First-principles data

LaRu₂Ga₂B (P4/mmm, no. 123)
functional: SevenNet-l3i5 (machine-learned potential)
remark: without LO-TO splitting
ω_max(Γ): 396 1/cm

BaMnP (P4/nmm)
functional: PBEsol+SOC
net magnetic moment μ: 0.50 Bohr magnetons per atom

MoAl₄ (I4/m, no. 87)
functional: HSE06
remark: doubtful: the cell is unstable against strain in DFT
elastic stiffness c11: 72.58 GPa
elastic stiffness c12: 229.2 GPa
elastic stiffness c13: 89.25 GPa
elastic stiffness c33: 220.5 GPa
elastic stiffness c44: 32.17 GPa

CsRhSe₂ (R3m, no. 160)
functional: PET-OMAD-S (machine-learned potential)
formation energy per atom: -0.71 eV per atom

ZrGa₂ (P6/mmm, no. 191), under +1.5% shear between [0001] and [112̄0]
functional: PBEsol
lowest optical-branch frequency at the BZ center (negative for an imaginary mode): 17.76 1/cm

Rb₂TiF₆ (Fm3̄m, no. 225)
functional: PET-MAD-S 1.6 (machine-learned potential)
formation energy per atom: -3.55 eV per atom

VSiC₂ (R3m, no. 160)
functional: PBEsol
B_0: 212 GPa

InAl₂P₂Sb (I4̄m2, no. 119), pressurized to 8 GPa
functional: SCAN
average volume per atom: 22.6 Å³/atom

ordered CdSe₀.₅Te₀.₅ (P3m1, no. 156)
functional: r²SCAN
formation energy per atom: -0.65 eV per atom

Mg₂NbO₃ (C2/m, no. 12)
functional: PET-OMat-S (machine-learned potential)
highest Γ-point phonon frequency of the simulation cell: 527.8 1/cm

TeSe₂ (C2/m, no. 12)
functional: HISS+SOC
computed band gap: 0.32 eV

AlB₄N₅ (Imm2, no. 44)
functional: r²SCAN
maximum distance from Al to its first-shell neighbors: 1.830 Å

BaSr2S3 (P-3m1)
functional: HSE06
computed band gap: 3.25 eV

Ba₂Au₃Pb (Pmm2, no. 25)
functional: PBEsol
crystallographic density D_x: 10.38 g/cm3
average nearest-neighbor distance: 2.995 Å
cell parameter a: 4.112 Å
unit-cell edge length b: 4.927 Å
unit cell dimension c: 8.471 Å
average of the 3 shortest interatomic distances from the Pb site: 2.837 Å

NbRh (P4/mmm), +3.6% shear strain between [100] and [001]
functional: r²SCAN
lowest optical-branch frequency at the BZ center (negative for an imaginary mode): 148.4 1/cm

LaYPt₂ (Amm2, no. 38), +1.6% biaxial strain parallel to (001)
functional: MACE-MPA-0 (machine-learned potential)
average volume per atom: 24.4 Å³/atom